Simulation summary

When the (0 0 1) surface plane of HfZr$_{4}$C$_{4}$ [I4/m] is calculated with RPBE, the adsorption energy of H by RPBE is -0.93 eV.
When Cd$_{2}$BeO$_{3}$ [Cmc2$_{1}$] is calculated with HSE06, the calculated least direct gap is 2.41 eV, the calculated band gap with spin-orbit coupling is 2.19 eV, the density is 6.47 g/cm³ and the energy above competing phases is 60 meV/atom.
When the (10$\bar{1}$0) surface plane of Ba$_{2}$Mg$_{7}$ [R$\bar{3}$m] is calculated with r2SCAN, the surface energy is 0.60 J/m².
We ran BEEF-vdW, on RPBE's structures on the (0 1 0) surface plane of Y$_{3}$Ge$_{7}$ [Cmmm] and found that its adsorption energy of O by BEEF-vdW is -1.64 eV.
We ran r2SCAN on the (001) surface of Ni3ZnB2 [C2/m] and found that its adsorption energy of whole H2S in r2SCAN is -0.49 eV.
We ran r2SCAN on KPrMo2O8 [C2/c] and found that its bulk modulus is 66 GPa.
We ran the study of adsorption in HSE06 (starting from r²SCAN+rVV10's structures) on the (1 0 0) surface plane of TlNbOBr$_{4}$ [C2] and found that its adsorption energy of H by HSE06 is 0.35 eV.
When Fe$_{2}$CoAl [P4/nmm] is calculated with r2SCAN, the density is 6.99 g/cm³, the energy above competing phases is 32 meV/atom, the cohesive energy is 4.67 eV/atom and the states at Fermi level is 0.44 per eV per atom.
When Ag16Be7CrGe8S32 [I-4] is calculated with r²SCANh, the calculated band gap is 1.72 eV.
When In$_{2}$HfO$_{5}$ [Pnma] is calculated with HSE06, the calculated least direct gap is 3.17 eV.
We ran r²SCAN+rVV10 on the (010) surface of ZnSbO2Cl [P21/m] (atoms: as cut) and found that its semilocal ionisation energy is 5.66 eV and its semilocal electron affinity is 2.51 eV.
We ran r2SCAN on Sm$_{3}$Rh$_{8}$Sn$_{4}$ [Fm$\bar{3}$m] (remark: 4f levels left out) and found that its calculated band gap is 0.00 eV.